| Compound | Space group | Case | Functional | Remark | Solute-vacancy binding energy (positive if they attract) [eV] |
|---|---|---|---|---|---|
| RuTi | Pm-3m, cubic | vacancy-mediated Ir diffusion, substitutional on the Ru site, paired with V_Ru | optB86b-vdW on r2SCAN geometries | not checked against measurements | 0.12 |